DFT results

At the ωB97M-V//ωB97X-D3(BJ) level, gaseous W(CO)5(NH3) (name: amminepentacarbonyltungsten) (remark: not checked against measurements; far from the other functionals) shows a VIE of 7.35 eV and an adiabatic ionisation potential (AIP) of 7.15 eV. At the r2SCAN+rVV10 level, the reaction OH(surface) + HCl(g) → Cl(surface) + H2O(g) on hydroxylated anatase TiO2(001), with 4.7 terminal OH per nm², after replacing 4.7 OH per nm² by Cl (1.28 nm² cell) (remark: not checked against measurements) shows an average reaction energy from zero to this coverage of 0.00 eV and a mean differential reaction energy over the coverage step from 3.1 per nm² to this coverage of 0.09 eV. At the HSE06-D3(BJ)//r2SCAN+rVV10 with a ωB97M-V cluster correction level, the reaction SiH2Cl2(g) → SiH2Cl* + Cl* (dissociative adsorption; SiH2Cl goes to the Ge atom and Cl to the Sn atom) at the two atoms of one dimer (bare Ge and bare Sn) on otherwise H-covered Ge(001)-2×1 (2.56 nm² cell) (remark: not checked against measurements) shows an adsorption energy prior to reaction, negative for binding of -0.60 eV and an energy of reaction, from isolated reactants to product of -1.56 eV. At the r2SCAN-D4//ωB97X-D3(BJ) level, gaseous Ta(NH2)3 (name: triamidotantalum) (remark: not checked against measurements) shows a VIE of 5.61 eV and an adiabatic ionisation potential (AIP) of 5.33 eV. At the r2SCAN+rVV10 level, a rearranged form of bare C54-TiSi2(001), after adsorbing 11.5 Cl per nm² (1.57 nm² supercell) (remark: a rebuilt layer, which a real surface needn't reach; from a provisional projection) shows a mean Ti–Si back-bond ICOHP on the unmodified surface (bonds that stay intact, surface Ti later lifted and bonded to 5 added Cl) of -2.27 eV and a post-modification average ICOHP of the intact back-bonds to Si from a raised surface Ti coordinated to 5 added Cl of -2.64 eV. According to optB88-vdW//rev-vdW-DF2, BH₃(a) → BH₂(a) + H(a) on the Rh(111) surface with a preadsorbed boron density of 23.8 atoms/nm² (supercell area of 1.01 nm²) (remark: not checked against measurements; the surface itself rearranges; the layer rearranges into a lower form than its reference; an adsorbed state may be short-lived; the layer has a lower arrangement that the search missed) has a ΔE of reaction with adsorbates at infinite separation of 0.07 eV. According to optB88-vdW//r2SCAN+rVV10, the reaction [C5H9O2]* + Ru(tmm)(CO)3 → [C5H9O2]Ru(tmm)(CO)2* + CO (Ru(tmm)(CO)3 = tricarbonyl(trimethylenemethane)ruthenium) at a full inhibitor layer of pivalic acid (bound by tBuCOOH + OH* → C5H9O2* + H2O; 2.8 per nm²), less one molecule per cell, on OH-terminated amorphous SiO₂ (4.1 OH nm⁻²) (surface cell area 1.45 nm²) (remark: not checked against measurements; an unconfirmed saddle; one patch of a glass that a learned potential made; the slab has a lower form) has a transition-state energy relative to the separated reactants of 0.79 eV and an activation energy Ea referenced to the adsorbed state of 1.76 eV. According to B2GP-PLYP-D3(BJ)//ωB97X-D3(BJ), the gas-phase dissociative electron attachment e⁻ + PGMEA → CH3OCH2CHCH3⁻ (as loosely held pieces) + OAc (parent molecule: 1-methoxy-2-propyl acetate) (remark: not checked against measurements) has a thermochemical onset at 0 K of 2.61 eV. According to r2SCAN on HSE06 geometries, a nearest-neighbor C_O–N_O pair in monoclinic HfO₂ [P2₁/c] (charge +2, spin 1/2, on the O site with 3 Hf at a mean 2.08 Å and the O site with 3 Hf at a mean 2.08 Å, about C1 symmetry, nucleus: Hf with 6 O at 2.03 to 2.21 Å and 1 N at 2.37 Å, 3.5 Å from the atom with the most spin) has a Voronoi spin population of the atom of 0.020 electrons. At the PBE0-D3(BJ)/SMD//B3LYP-D4 with no outer waters level, the aqueous-phase transformation of the distorted octahedral complex [MoOCl₂(H₂O)₃] into the trigonal bipyramidal complex [MoOCl₂(H₂O)₂] (both singlets) (H₂O(l) used to balance the equation) (remark: not checked against measurements) shows a ΔG° at 25 °C of -0.3 kJ/mol. At the LC-ωPBE-D3(BJ)/SMD//B3LYP-D4 level, the aqueous cleavage of the Si-Si bond of SiH3-SiH3 (a cluster model of silicon) by F⁻ with NH4⁺ (3 additional explicit water molecules, 1 M preassociated etchant, associative pathway) (remark: this method missed its lab check; rough, as its top isn't a saddle) shows a Gibbs free energy of activation ΔG‡ at 25 °C for the greatest climb from the reactants or any previously reached minimum of 113.8 kJ/mol and a log10 of the pseudo-first-order Eyring rate constant per bond in s⁻¹ at 25 °C and 1 mol/L preassociated etchant of -7.1. According to transition-state theory on r2SCAN+rVV10, the reaction MoO2Cl2 → MoO2Cl* + Cl* at a full inhibitor layer of acetic acid (bound by AcOH → C2H3O2* + ½ H2; 6.7 per nm²), less one molecule per cell, on bare Cu(111) (1.48 nm² cell, gas at 10 Pa) (remark: not checked against measurements; from a constrained structure, not a true saddle; the inhibitors move aside, over an unknown barrier; the top may be a constrained point on the way into the layer; with estimated vibrations) has a log10 of the backward rate constant (s⁻¹) at 400 °C of 7.3 and a log10 of the forward rate per site in s⁻¹ at 400 °C, ignoring the reverse reaction of 4.2. According to r2SCAN-D4//ωB97X-D3(BJ), the prereaction complex for the ligand exchange RhCl(PF₃)₂(g) + SiH₃N(CH₃)₂(g) → Rh(N(CH₃)₂)(PF₃)₂(g) + SiH₃Cl(g) (total electron spin 0) (remark: not checked against measurements) has an enthalpy relative to the separated reactants at 298 K of -118.5 kJ/mol. According to HSE06, LaAg2Si2 [I4/mmm] (r2SCAN structure) has a specific Sharvin conductance, (001) plane of 0.347 ×10¹⁵ S/m², a specific Sharvin conductance, (100) plane of 0.353 ×10¹⁵ S/m², a specific Sharvin conductance, (110) plane of 0.341 ×10¹⁵ S/m², a specific Sharvin conductance, (101) plane of 0.359 ×10¹⁵ S/m² and a specific Sharvin conductance, (111) plane of 0.350 ×10¹⁵ S/m². At the harmonic transition-state theory on r2SCAN+rVV10//rev-vdW-DF2 level, SiCH₃* + H* → CH₄* + Si* on Mo(110) (remark: the same calculation in rev-vdW-DF2 missed its lab check on barriers; only an estimate, as no saddle converged) shows a lg(kf/s⁻¹) at 200 °C, site-normalised, unit coverages of -4.1, a lg(kf/s⁻¹) at 300 °C, site-normalised, unit coverages of -1.3, a lg(kf/s⁻¹) at 400 °C, site-normalised, unit coverages of 0.7 and a log10(k_rev/s⁻¹) at 300 °C, per site at unit coverages of 5.0. According to optB88-vdW on rev-vdW-DF2 geometries, an ordered monolayer of the phosphonic acid C11H25O4P (R-PO(OH)2 → RPO3H* + H*, R = 11-hydroxyundecyl, H* on a surface anion) on bare monoclinic WO3(001) (remark: this kind of calculation missed its lab check; at one density or more, protons moved, so the layer isn't quite the equation's product) has a surface coverage giving the lowest energy per molecule, out of 1.84 and 3.69 of 3.69 molecules/nm². At the r2SCAN+rVV10 level, polar orthorhombic (Pca21) Hf0.5Zr0.5O2 with Ce on 6.25% of the cation sites (stress-free, one quasi-random Hf15Zr15Ce2O64 cell, uniform polarization reversal through the tetragonal structure) shows a mean anion displacement between the two polarization states, relative to the cations of 0.561 Å and a Z* of an anion averaged over its travel of -1.95 e. At the scalar-relativistic r2SCAN level, the Ne + Si system (two neutral atoms in free space) (lowest state found, impact parameter b = 0, vs. Ecm) (remark: not checked against measurements) shows a distance of closest approach at 1 eV of 1.834 Å, a distance of closest approach at 3 eV of 1.529 Å, a distance of closest approach at 10 eV of 1.233 Å, a distance of closest approach at 30 eV of 1.001 Å, a distance of closest approach at 100 eV of 0.773 Å and a distance of closest approach at 300 eV of 0.557 Å. According to CCSD(T)//PBE0-D3(BJ), the gas-phase reaction HN(CH3)2 → CH3NHCH2 + H (remark: not checked against measurements) has a ΔH_rxn at 298 K of 386.3 kJ/mol. At the rev-vdW-DF2//r2SCAN+rVV10 level, the reaction I* + H* → HI(g) (recombinative desorption) at two top atoms that surface each other across a trough (Si-I and Si-H) on Si(110) with H termination away from the reaction site (1.25 nm² supercell) (remark: r2SCAN+rVV10 missed its lab check on barriers; no saddle was found) shows an Ea of 3.11 eV. At the B2GP-PLYP-D3(BJ)//ωB97X-D3(BJ) level, dissociative ionization of gaseous HOCO into CO₂ + H⁺ + 2 e⁻ by electron impact (parent molecule: hydroxyformyl radical) (remark: not checked against measurements) shows a thermochemical onset at 0 K of 13.43 eV. According to transition-state theory on optB88-vdW//r2SCAN+rVV10, MoOF4 adsorbed on hydroxylated monoclinic ZrO2(-111), with 4.5 bridging OH per nm² (1.33 nm² cell) (remark: not checked against measurements; includes a rearrangement of the surface) has a kB T² d ln k_des/dT for molecular desorption at 250 °C of 2.62 eV, a log10(k_des/s⁻¹) for molecular desorption at 150 °C of -12.9, a log10(k_des/s⁻¹) for molecular desorption at 250 °C of -6.9, a log10(k_des/s⁻¹) for molecular desorption at 350 °C of -2.9 and a log10(k_des/s⁻¹) for molecular desorption at 450 °C of 0.0. According to r2SCAN+rVV10, an unsupported (100) nanosheet comprising 8 cationic layers of t-Hf₀.₅Zr₀.₅O₂ (P42/nmc) (2 H₂O adsorbed on each side of the slab per 37 Å² cell, Hf and Zr on alternating planes, indexed to a 3.6 × 3.6 × 5.2 Å bulk cell) (remark: this method missed its lab check) has a surface energy (mean of both faces, relative to the crystal and free H2O at 0 K) of 0.27 J/m². At the transition-state theory on rev-vdW-DF2//r2SCAN+rVV10 level, the reaction Hf(NEtMe)4 → C12H31HfN4* + H* (by C-H scission; Hf(NEtMe)4 = tetrakis(ethylmethylamido)hafnium) at a full inhibitor layer of butylphosphonic acid (bound by BuPO3H2 → PC4H10O3* + ½ H2; 5.4 per nm²) on bare W(110) slab (10 Pa gas pressure, 1.48 nm² cell) (remark: not checked against measurements; from a constrained structure, not a true saddle; with estimated vibrations) shows a lg(k/s⁻¹) for the reaction starting from the adsorbed state, 250 °C of -67.2. At the r2SCAN+rVV10 with PBEsol's Born charges and ε∞ level, anatase TiO₂ co-doped with 2 Sc on Ti and 2 F on O sites per 8 formula units (lowest in energy of the arrangements tried, relaxed to σij = 0, C2/m space group, ideal anatase frame with a ≤ b, one domain, fixed-strain response at 0 K) (remark: this method missed its lab check) shows a b-axis relative permittivity between −1 and +1 MV/cm of 41.1, an induced dipole moment per unit volume along b in a 1 MV/cm field of 3.55 μC/cm² and an energy storage density at 1 MV/cm along b of 1.75 J/cm³. According to rev-vdW-DF2, the TS for inward diffusion of C at Pd(111) (1.7 × 10¹⁴ C atoms/cm², between the preferred subsurface site in the top 2.15 Å and the preferred site 2.15–4.3 Å deep) has a C height above the topmost atoms of the clean surface of -2.43 Å, a shortest C–Pd distance of 1.83 Å and a Bader net atomic charge Q(C) of -0.18 e. According to PBEsol, polar orthorhombic (Pca21) Hf0.5Zr0.5O2 with Y on 6.25% of the cation sites and compensating vacancies on 1.56% of the O sites ((111) film at -2% biaxial strain, one quasi-random Hf15Zr15Y2O63 cell, uniform polarization reversal with oxygen crossing the cation planes, through Pbcm) (remark: the same calculation in r2SCAN+rVV10 missed its lab check; real films switch at far lower fields) has an intrinsic coercive field for forward switching, from the steepest slope of the energy path of 16.3 MV/cm and a backward-switching intrinsic Ec, from the steepest gradient of the energy–polarization path of 15.1 MV/cm. At the binary-encounter-Bethe (BEB) theory on Hartree-Fock orbitals with an ωB97M-V threshold level, gaseous CaI2 (name: calcium diiodide) (remark: not checked against measurements) shows a total ionization cross section at an incident electron energy of 70 eV of 14.4 Å², a total ionization cross section at an incident electron energy of 100 eV of 12.8 Å², a total ionization cross section at an incident electron energy of 200 eV of 9.00 Å², a total ionization cross section at an incident electron energy of 500 eV of 4.81 Å² and a total ionization cross section at an incident electron energy of 1000 eV of 2.80 Å². At the HSE06 on r2SCAN geometries level, InP (space group F-43m) doped with 7.3×10²⁰ cm⁻³ Si occupying 3.7% of the P sublattice (periodic doping, neutral charge state, lattice vectors held at pristine r2SCAN+rVV10 values, SOC off) (remark: not checked against measurements) shows a Fermi energy measured down from the top of the valence band in the dopant-free host with as many holes and a uniform neutralizing background of 0.211 eV. According to r2SCAN+rVV10, hydroxylated wurtzite ZnO(0001) (5.6 bridging OH nm⁻²) after Br substitution of 3.7 OH nm⁻² (1.08 nm² supercell) (remark: the polar slab has an unscreened field) has a Q_Bader (mean) of added Br bound to 2 Zn of -0.59 e and an average Br–Zn bond length of added Br bonded to 2 Zn of 2.564 Å. According to RPBE, Si at the Σ9 symmetric tilt grain boundary with [11̄0] tilt axis and (221) habit plane in fcc Ir (one impurity atom per 0.89 nm²) (remark: only its sign in r2SCAN was checked against measurements) has a Rice-Wang change in work of separation per solute atom, solute left in its as-cleaved position (negative if embrittling) of -0.64 eV. At the r2SCAN ΔSCF on r2SCAN+rVV10 geometries level, a surface Co atom (bonded to 7 Si, and to Zr of the adsorbate; 0.6 Å below the adsorbate-free surface's top heavy atom; one of 3 alike) beside intact adsorbed Zr(NEtMe)4 on CoSi₂(111) (bare, Si-Co-Si termination) (surface concentration Γ = 0.91 nm⁻²) (remark: its lab check passed, but had no case like this; its calibration, in a metal, may not carry over) shows a Co 2p3/2 BE (vs. EF, one-point calibration to experiment) of 778.38 eV.